* the reaction Ti(N(CH3)2)3(Cp)* + H* → Ti(N(CH3)2)2(Cp)* + HN(CH3)2* on Si-terminated TiSi(210) (axes b < c < a): r²SCAN+rVV10//rev-vdW-DF2 (remark: the same calculation in rev-vdW-DF2 missed its lab check; only an estimate, as no saddle converged; further bonds break past the saddle) activation energy relative to the separately adsorbed reactants 1.50 eV
* WSi2 [I4/mmm], V migration by the interstitial mechanism: PBEsol on r²SCAN geometries (remark: not checked against measurements; may not be converged with the cell's size) solution energy at the highest saddle point, relative to bulk V 7.43 eV
* HfO2 [P42/nmc], Rh_{Hf}: DD-RSH-CAM (remark: less sure for a partly filled d or f shell) (-2/-3) charge transition level above the VBM 4.96 eV, (-2/-3) charge transition level below the CBM 2.38 eV
* 2H-AlN, V_{Al}–Be_{Al} complex, charge -1, spin 3/2, about Cs symmetry, nucleus: Al with 4 N at 1.87 to 1.89 Å, 5.02 Å from the atom with the most spin: HSE06 (remark: a state with opposed spins is lower; the ground state is unsure; the isotropic part lacks core polarization) ²⁷Al principal hyperfine constant Aii (smallest in magnitude) -7.32 MHz, intermediate-magnitude principal value of the ²⁷Al hyperfine tensor -8.52 MHz, aluminum-27 A-tensor principal value with the largest magnitude -8.71 MHz
* gaseous Sn(OH)(iPr-amd), name: (N,N'-diisopropylacetamidinato)(hydroxo)tin: binary-encounter-Bethe (BEB) theory on Hartree-Fock orbitals with an ωB97M-V threshold (remark: not checked against measurements) electron-impact total ionization cross section (TICS) at 8 eV 0.0514 Å², electron-impact total ionization cross section (TICS) at 10 eV 0.834 Å², electron-impact total ionization cross section (TICS) at 12 eV 1.73 Å², electron-impact total ionization cross section (TICS) at 15 eV 3.98 Å², electron-impact total ionization cross section (TICS) at 20 eV 10.0 Å², electron-impact total ionization cross section (TICS) at 30 eV 19.3 Å²
* reaction Rh(MeCp)(chd)(g) + 15/2 H2(g) → Rh(s) + C6H6(g) + 6 CH4(g), chd: 1,3-cyclohexadiene: optB88-vdW//rev-vdW-DF2 (remark: this method missed its lab check, putting depositions too far uphill) E_elec(products) − E_elec(reactants) -6.82 eV, ΔrG at 200 °C, pi = 1 bar for every gas -5.34 eV, ΔrG at 300 °C, pi = 1 bar for every gas -5.25 eV, ΔrG at 400 °C, pi = 1 bar for every gas -5.13 eV
* tetragonal P42/nmc Hf0.5Zr0.5O2 co-doped with Gd on 12.5% of cation sites and F on 6.25% of anion sites, stress-free, one quasi-random Hf14Zr14Gd4O60F4 cell: PBEsol (remark: the same calculation in r2SCAN+rVV10 missed its lab check; the tetragonal cell is distorted, and is tetragonal only on average) mean strain-clamped static permittivity, electronic plus ionic 41.7, lowest principal static κ at fixed strain 22.9, intermediate principal low-frequency dielectric constant at constant strain, ionic plus electronic 48.5, largest principal static εr at constant strain 53.8
* the aqueous equilibrium [Ba(C4H5O6)(H2O)8]⁺ ⇌ [Ba(C4H4O6)(H2O)6] + 2 H2O + H⁺, ligand, in any protonation state: L-tartrate: ωB97M-V/C-PCM//B3LYP-D4 with no outer waters and a literature proton hydration energy (remark: the same calculation in ωB97M-V/SMD missed its lab check) pKa (25 °C) 1.9